Calculated properties

1. GeSe (amorphous), reaction Ge-Se + CH3OH → Ge-OCH3 + H-Se of one molecule with one Ge-Se bond, at one 2.36 Å bond picked for a low transition state, with the attacked Ge bonded to 4 Se, and the leaving Se to 2 Ge at an angle of 97° to the bond: r2SCAN+rVV10 (remark: a learned potential made the glass) zero-point contribution to the precursor-state energy (referenced to the gas-phase molecule and pristine glass) 0.04 eV, zero-point energy correction to the reaction energy (relative to the free gas and the empty glass) -0.06 eV